DFT results

crystal & space group & system & functional & remark & result \\
\hline
chalcopyrite SnZnN2(110) surface & - & film thickness 8.4 Å & DFT-HSE06 & - & calculated minimum direct band gap 1.465 eV \\
Ru2USi2 & No. 12 & zirconium on the uranium site, substitution level 1/6 & DFT (LDA) & doubtful: it includes the strain energy of another functional's geometry & substitution energy E_sub -1.32 eV \\
RhHf3S6(11-20) surface & No. 148 & film thickness 6.1 Å & DFT-r2SCAN & - & WF 4.85 eV \\
kotulskite (PdTe) & - & neutral tellurium-on-palladium antisite, 32-atom host supercell, Te-rich regime & SevenNet-l3i5 (machine-learned potential) & - & energy of formation 0.99 eV \\
LaCa4(11-20) surface & No. 166 & film thickness 5.7 Å & DFT-HSE06 & - & calculated band gap Eg 0.00 eV \\
Hf2Zr2CN & Cmmm & - & PET-OMat-S (machine-learned potential) & - & mean atomic volume 16.3 Å3/atom \\
ordered Hf0.25Ti1.75CN & No. 160 & iron on the titanium site (site 4 of 7), 14.3% Fe doping & DFT-r2SCAN & - & length of lattice vector a 3.052 Å; c 58.81 Å; ⟨d⟩ from the doped site to its 6 NNs 2.081 Å; ΔV_atom/V_atom -2.171 % \\
Mg2Y2Cu & Ibam & - & r2SCAN+D3(BJ)+SOC & - & electronic density of states near the Fermi level (within about 0.2 eV) 0.729 states/eV per atom \\
CdZn2Pd3Y3 & No. 38 & - & DFT-r2SCAN & - & mean atomic volume 20.2 Å3/atom \\
ordered Hf0.5Zr0.5Ag & - & thin film exposing the (110) face, slab thickness of about 7 Å & DFT-PBEsol & - & length of lattice vector a 4.841 Å; cell length b 6.519 Å; avg. NN distance rNN 2.824 Å; thickness excluding van der Waals radii 4.930 Å \\
AuVTi2 & No. 131 & neutral titanium vacancy, 32-atom supercell, referenced to the pure elements & DFT-r2SCAN & - & energy of formation 2.13 eV \\
ordered GaTeBr0.5I0.5 & No. 8 & neutral bromine vacancy, 36-atom supercell, referenced to the pure elements & MACE-MPA-0+D3(BJ) (machine-learned potential) & - & energy of formation 2.50 eV \\
Ni2PdIrTa4Si8 & No. 8 & - & MACE-MPA-0 (machine-learned potential) & doubtful: it relaxed to a cell whose proportions differ from the given one's by over 8% & mean atomic volume 14.6 Å3/atom \\
CoIrTiSi & No. 216 & - & DFT-HSE06 & not the ground state & calculated band gap Eg 1.01 eV \\
SnGaMg14 & No. 38 & neutral magnesium vacancy (site 5 of 7), 32-atom supercell, referenced to the pure elements & DFT (LDA) & doubtful: it includes the strain energy of another functional's geometry & energy of formation 0.73 eV \\
Sr3Mg2 & P4/mmm & (110) surface, 11.8 Å film & MS-PBEl & - & WF 2.64 eV \\